Simulation summary

1. intermetallic Mo3CrRh4 [I4/mmm, #139]: r²SCAN largest spin moment within a sphere 2.29 μB
2. NaAgVBr6 [C2]: r2SCAN+U+rVV10 magnetic moment 0.11 μB/atom
3. barium titanium arsenide BaTi2As2 [I4/mmm, #139]: r²SCAN volume 23.6 Å³/atom
4. intermetallic Sc6RuPd5 [Cmmm, #65]: r²SCAN absorption of a small sphere in water (400 to 700 nm) 26 μm²/μm³, absorption of a small sphere in water (700 to 1350 nm) 7.7 μm²/μm³
5. MgNi(OH)2Cl2 [P3m1]: r2SCAN+U+rVV10 electron effective mass 5.00 m_e
6. potassium cerium titanium sulfide K3Ce3TiS8 [R-3m, #166]: r2SCAN+rVV10 band centre from the Fermi level (filled shells, Ti 3d) -3.70 eV, electrons per atom (filled shells, S 3p) 4.8, band centre from the Fermi level (filled shells, S 3p) -3.14 eV
7. Ba4Mn3CmO12 [C2/m, #12]: HSE sizes of the largest moments within atomic spheres (Cm) 5.50 μB, sizes of the largest moments within atomic spheres (Mn) 2.60 μB
8. LiSr4Tl3 [R-3m]: r²SCAN states at Fermi level with spin-orbit coupling 0.60 per eV per atom
9. calcium yttrium cobalt oxide Ca9Y3Co4O24 [P1, #1]: r2SCAN+U shear modulus 59.7 GPa, Young's modulus 153 GPa, Poisson ratio 0.28, density 4.16 g/cm³, hydrostatic bulk modulus 112 GPa, universal anisotropy index 0.28
10. hafnium gallium nitride Hf4GaN2 [Cmcm, #63]: r²SCAN volume 14.9 Å³/atom
11. Na2Cu(NO3)4 [P21/c]: r2SCAN+U electrons per atom (filled shells, Cu 3d) 9.2, band centre from the valence band top (filled shells, Cu 3d) -3.43 eV, electrons per atom (filled shells, N 2p) 1.8, band centre from the valence band top (filled shells, N 2p) -8.03 eV, electrons per atom (filled shells, O 2p) 4.5, band centre from the valence band top (filled shells, O 2p) -3.48 eV
12. Pa2CoC2 [I4/mmm]: r²SCAN band centre from the Fermi level (filled shells, C 2p) -2.88 eV
13. C10H14Cl2CoN2O2 [P-1, #2]: r2SCAN+rVV10 shifted to the HSE06 gap refractive index at 589 nm (at 5° from b) 1.57, refractive index at 589 nm (at 47° from c) 1.77, refractive index at 589 nm (at 25° from a) 1.78
14. Cs2ZrI4Cl2 [C2/m]: r2SCAN+rVV10 quadrupole coupling size (Zr) 40.1 MHz, highest NQR line (Zr) 12.0 MHz, field gradient Vzz (I) 23.4 ×10²¹ V/m², field gradient's asymmetry (I) 0.33, quadrupole coupling size (I) 388 MHz, highest NQR line (I) 114 MHz
15. francium palladium fluoride Fr3PdF5 [P4/mbm, #127]: r²SCAN mean Bader basin volume (Fr) 38.9 Å³, mean Bader basin volume (Pd) 21.5 Å³, mean Bader basin volume (F) 16.3 Å³
16. CsNa2Bi [Pmmn]: r2SCAN+rVV10 energy above hull 3 meV/atom, cohesive energy 1.91 eV/atom, density 4.04 g/cm³, formation energy with spin-orbit coupling -0.502 eV/atom
17. potassium lanthanum selenide KLaSe2 [P63/mmc, #194]: r2SCAN+rVV10 electron mass (in the ab plane) 0.71 m_e, electron mass (along c) 0.68 m_e
18. KCdSbCl6 [P312, #149]: r2SCAN+rVV10 mean Bader basin volume (K) 21.7 Å³, mean Bader basin volume (Cd) 15.8 Å³, mean Bader basin volume (Sb) 18.7 Å³, mean Bader basin volume (Cl) 34.2 Å³
19. Cs2Ag2ThS4 [C2/m]: r2SCAN+rVV10 distance to the next valence band 0.28 eV
20. K2MgMo2O8·2H2O [P-1, #2]: r²SCAN hole mass (at 14° from a) 5.3 m_e, hole mass (at 16° from [111]) 9.7 m_e, hole mass (at 2° from [01−1]) 40 m_e
21. HfGe(BO3)2 [R-3]: r²SCAN electron mass (in the ab plane) 1.1 m_e, electron mass (along c) 1.1 m_e
22. TlYCl4 [C2/c]: r2SCAN+rVV10 volume 30.3 Å³/atom
23. indium chromium zirconium sulfide InCrZrS3 [Cmcm, #63]: r²SCAN mean Bader charge (In) 0.55 e, mean Bader charge (Cr) 0.96 e, mean Bader charge (Zr) 2.10 e, mean Bader charge (S) -1.20 e
24. C14 Laves phase KAu2: r²SCAN nearest neighbours (Au–Au) 2.82 Å, nearest neighbours (K–Au) 3.32 Å
25. CsNaCdSe2 [I-4m2]: HSE calculated band gap 2.24 eV
26. Mg3In [Pmmm]: r²SCAN interband ε2 (0.5 eV) 97, interband ε2 (0.75 eV) 68, interband ε2 (1 eV) 54, interband ε2 (1.25 eV) 42, interband ε2 (1.5 eV) 27, interband ε2 (2 eV) 17
27. lithium iron chloride LiFe3Cl8 [C2/m, #12]: HSE calculated least direct gap 1.74 eV
28. intermetallic Sc3Cu2Ga2 [Immm, #71]: r²SCAN states at the Fermi level per eV per atom of its element (Sc 3d) 0.86, states at the Fermi level per eV per atom of its element (Cu 3d) 0.093, states at the Fermi level per eV per atom of its element (Ga 4s) 0.014, states at the Fermi level per eV per atom of its element (Ga 4p) 0.32
29. ZrMn2CP [Cmcm, #63]: r²SCAN mean Bader basin volume (Zr) 12.7 Å³, mean Bader basin volume (Mn) 10.4 Å³, mean Bader basin volume (C) 12.6 Å³, mean Bader basin volume (P) 17.0 Å³
30. niobium rhodium antimonide Nb6RhSb [Pm-3, #200]: r²SCAN net spin moment (with spin-orbit coupling) 0.07 μB per formula unit
31. gallium aluminum antimonide GaAlSb2 [I-42d, #122]: GW (G₀W₀@r2SCAN) calculated least direct gap 1.66 eV, quasiparticle weight at valence top 0.78, quasiparticle weight at conduction bottom 0.78, calculated band gap with spin-orbit coupling 1.35 eV, calculated least direct gap with spin-orbit coupling 1.46 eV
32. potassium nickel hydride K2NiH6 [Fm-3m, #225]: HSE calculated least direct gap 4.70 eV, calculated band gap with spin-orbit coupling 4.55 eV